tetragonal perovskite PbTiO3, titanium-site ruthenium, 1 out of 8
functional: v2-sregTM
total spin moment ms of the cell: 2 Bohr magnetons
largest atomic spin magnetic moment: 1.312 Bohr magnetons

Mg2SnZnO4 in Pmm2, zinc-site aluminum, 1 out of 4
functional: rVV10
remark: doubtful
total spin moment ms of the cell: 0.259 Bohr magnetons
largest atomic spin magnetic moment: 0.017 Bohr magnetons

Cu2InBSe4 in I-4, selenium-site bromine, 1 out of 20
functional: LDA
remark: doubtful
total spin moment ms of the cell: 0.368 Bohr magnetons
largest atomic spin magnetic moment: 0.075 Bohr magnetons

AlBP2 in Pmn21, aluminum-site zinc, 1 out of 8
functional: LDA
remark: doubtful
total spin moment ms of the cell: 0.170 Bohr magnetons
largest atomic spin magnetic moment: 0.028 Bohr magnetons

BaTl2S2 in R-3m, Cd substituting for Tl, 1 in 14
functional: r2SCAN
total spin moment ms of the cell: 1 Bohr magnetons
largest atomic spin magnetic moment: 0.163 Bohr magnetons

TiMnO4 in I-4m2, Fe substituting for Mn, 1 in 5
functional: PBEsol+U
total spin moment ms of the cell: 16 Bohr magnetons
largest atomic spin magnetic moment: 3.811 Bohr magnetons

Ba2YO3F in P4/nmm, barium-site rubidium (5-fold site), 1 out of 8
functional: PBEsol
remark: doubtful: the moment doesn't fit the electron count, so bands are partly filled on this k-mesh
total spin moment ms of the cell: 0.802 Bohr magnetons
largest atomic spin magnetic moment: 0.163 Bohr magnetons

MgHgZn2Te4 in I-4, Ga substituting for Hg, 1 in 4
functional: WC
remark: doubtful
total spin moment ms of the cell: 0.500 Bohr magnetons
largest atomic spin magnetic moment: 0.128 Bohr magnetons

Ca2MnBr6 in P-31m, neutral argon interstitial, 27-atom supercell
functional: LDA
total spin moment ms of the cell: 15 Bohr magnetons
largest atomic spin magnetic moment: 4.255 Bohr magnetons

SiO2 in P1, Be substituting for Si (site 2 of 4), 1 in 8
functional: PBEsol
total spin moment ms of the cell: 2 Bohr magnetons
largest atomic spin magnetic moment: 0.436 Bohr magnetons

IrCuAl6 in P4/mmm, copper-site manganese, 1 out of 4
functional: PBEsol
remark: doubtful
total spin moment ms of the cell: 0.752 Bohr magnetons

AgCl in R3m, chlorine-site selenium (site 2 of 4), 1 out of 16
functional: AM05
remark: doubtful: the moment doesn't fit the electron count, so bands are partly filled on this k-mesh
total spin moment ms of the cell: 0.700 Bohr magnetons
largest atomic spin magnetic moment: 0.178 Bohr magnetons